When LaPdGa (space group P-62m, no. 189) is calculated with r2SCAN meta-GGA, the optical reflectivity R at 450 nm is 48 %, the optical reflectivity R at 550 nm is 55 %, the optical reflectivity R at 633 nm is 54 % and the optical reflectivity R at 650 nm is 53 %.
We ran r2SCAN meta-GGA on Zr₆Co₂Rh (space group Immm, no. 71) and found that its spectral extent of optical hyperbolicity is 0.00 eV and its mean interband ε″ (800–2500 nm) is 47.
When C₈H₃NOS₂ (space group P2₁/c, no. 14) is calculated with r2SCAN + spin-orbit coupling, the Eg (r2SCAN+SOC) is 2.88 eV.
When NaCeClF₄ (space group C2/m, no. 12) is calculated with r2SCAN meta-GGA, the energy separation to the next conduction band is 0.03 eV, the mh* is 2.3 mₑ, the valence band DOS mass is 10 mₑ, the NV (300 K) is 8.1e+20 per cm³ and the valence-band separation Ev1 − Ev2 is 0.46 eV.
We ran r2SCAN meta-GGA on Hf₄TiZn (space group P4/mmm, no. 123) and found that its electric field gradient (EFG) Vzz at titanium nuclei is 0.25 ×10²¹ V/m², its Ti-site field-gradient asymmetry parameter is 0.00, its magnitude of the Ti quadrupole coupling constant is 1.48 MHz, its highest nuclear quadrupole resonance frequency of titanium is 0.317 MHz, its electric field gradient (EFG) Vzz at zinc nuclei is -1.49 ×10²¹ V/m² and its Zn-site field-gradient asymmetry parameter is 0.00.
We ran r2SCAN+rVV10 on P2N7H12Br (space group P-1) and found that its CBM effective mass is 0.48 mₑ.
When LaPdO3 (space group Pnma) is calculated with r2SCAN meta-GGA, the compression modulus is 174 GPa.
When LaScPd2Sn2 (space group P-3m1) is calculated with r2SCAN meta-GGA, the bulk resistivity times mean free path along the axis where the product is largest is 22.0 ×10⁻¹⁶ Ω m².
We ran r2SCAN meta-GGA on Mg2Rh3Bi (space group P-3m1) and found that its small-sphere absorption in water over the 400–700 nm range is 17 μm²/μm³ and its small-sphere absorption in water over the 700–1350 nm range is 5.5 μm²/μm³.
When AsSO₅ (space group P-1, no. 2) is calculated with HSE06 hybrid DFT, the computed direct band gap is 3.03 eV and the computed band gap including spin-orbit coupling is 3.02 eV.
When KIrAsO₆ (space group P312, no. 149) is calculated with r2SCAN meta-GGA, the VB1–VB2 splitting in the spin channel of the VBM is 0.14 eV.
When Lu(OH)₂Cl (space group P2₁/m, no. 11) is calculated with GW (G0W0 from r2SCAN), the computed direct band gap is 7.80 eV, the spectral weight of the quasiparticle peak at the VBM is 0.81, the Z_CBM is 0.85, the computed band gap including spin-orbit coupling is 7.78 eV and the computed minimum direct band gap with spin-orbit coupling is 7.78 eV.
When ZrHTeCl (space group R3m, no. 160) is calculated with HSE06 hybrid DFT, the computed direct band gap is 2.48 eV, the computed band gap including spin-orbit coupling is 1.95 eV and the computed minimum direct band gap with spin-orbit coupling is 2.34 eV.
When SrFeIO₆ (space group P312, no. 149) is calculated with r2SCAN shifted to the HSE06 gap, the threshold energy for direct absorption of 1 per micrometer is 3.52 eV, the computed optical absorption onset relative to Eg is 0.10 eV, the threshold energy for direct absorption of 10 per micrometer is 4.96 eV, the direct optical absorption coefficient α at λ = 589 nm is 0.00 per μm and the ideal solar conversion efficiency of a 0.5 micron thick PV cell without phonon-assisted absorption is 0.9 %.
When AcInTeO₆ (space group P-31c, no. 163) is calculated with HSE06 hybrid DFT, the computed direct band gap is 4.52 eV, the computed band gap including spin-orbit coupling is 4.45 eV and the computed minimum direct band gap with spin-orbit coupling is 4.45 eV.
When CaTaAsO6 (space group P-31c) is calculated with r2SCAN shifted to the HSE06 gap, the RI at 589 nm (polarization ⊥ c) is 2.00 and the nc(589 nm) is 1.86.